FeCo [Pnma]
functional: HISS
theoretical electronic band gap: 0.00 eV
experiment: FeCo (phase not stated): band gap 0 eV (metallic, no gap)

InSbF₆ [R3̄, No. 148], at the lattice parameters of InAsF₆
functional: DSH
theoretical electronic band gap: 6.03 eV

YCuP2Se6 [P-31c]
functional: r2SCAN+D3(BJ)
theoretical electronic band gap: 1.05 eV

C₁₂H₄Cl₄S₄ [P2₁/c, No. 14], under an applied pressure of 4 GPa
functional: DFT (LDA)
theoretical electronic band gap: 1.98 eV

C₇Cl₅N [Pc, No. 7]
functional: HSE06+D3
theoretical electronic band gap: 4.04 eV

C₈H₁₀N₂O₆ [P1, No. 1]
functional: evGW0@r2SCAN
theoretical electronic band gap: 6.43 eV

Nb3Si2 [P4/mbm], at 5 GPa
functional: vdW-DF3-opt1
theoretical electronic band gap: 0.00 eV

La2Pd2Sn [P4/mbm]
functional: MS-PBEl
theoretical electronic band gap: 0.00 eV

LuNb₂Al₄ [I4/mmm, No. 139], biaxially strained by +3% in the (001) plane
functional: N12-SX
theoretical electronic band gap: 0.00 eV

Hf2SnO [Cc]
functional: DFT-r2SCAN
theoretical electronic band gap: 0.00 eV

R-phase NiTi [P3̄, No. 147], biaxially strained by -1% in the (0001) plane
functional: DFT-r2SCAN
theoretical electronic band gap: 0.00 eV
experiment: unstrained NiTi (austenite, Pm-3m): band gap 0 eV (metallic, no gap)

Yb₂Co₃NiSi₄ [C222, No. 21]
functional: DFT-PBEsol
theoretical electronic band gap: 0.00 eV

HfVMo2N4 [P3m1], -0.5% biaxial strain in the (0001) plane
functional: DFT-PBEsol
theoretical electronic band gap: 0.00 eV

Ba₄Cu₈SnBiAs₆ [I4̄2m, No. 121]
functional: DFT-r2SCAN
theoretical electronic band gap: 0.00 eV

kesterite Cu₂ZnSnS₄, uniaxially strained by -3.6% along [110], zero transverse strain
functional: DFT-HSE06
theoretical electronic band gap: 1.53 eV

LiAgAl₂Se₄ [I4̄2m, No. 121]
functional: BLYP
theoretical electronic band gap: 1.38 eV

In5AlAs2P4 [P1], +1% biaxial strain in the (010) plane, other dimensions held
functional: DFT-HSE06
theoretical electronic band gap: 1.36 eV

Nb₂Cu [P6₃/mmc, No. 194]
functional: DFT-r2SCAN
theoretical electronic band gap: 0.00 eV

Ti4Pd4Cu4Ga2AlIn [I-42m], on the lattice of Zr4Pd4Cu4Ga2AlIn
functional: DFT-r2SCAN
theoretical electronic band gap: 0.00 eV

BaAu₅ [P6/mmm, No. 191]
functional: DFT (LDA)
theoretical electronic band gap: 0.00 eV
experiment: band gap 0 eV (a metal, no gap)

Mg₂AgGaTe₃Se [Cm, No. 8], Cm configuration, 67% heteroatomic pairs
functional: DFT-HSE06
theoretical electronic band gap: 2.17 eV

ScBiS₃ [R3c, No. 161], +2% biaxial (0001) strain at constant perpendicular cell length
functional: B3LYP
theoretical electronic band gap: 2.95 eV

C₁₀H₇F₂N₃O [P1̄, No. 2], under an applied pressure of 2 GPa
functional: rVV10
theoretical electronic band gap: 2.80 eV

SbS₂ [Pa3̄, No. 205]
functional: r2SCAN+D3(BJ)
theoretical electronic band gap: 0.00 eV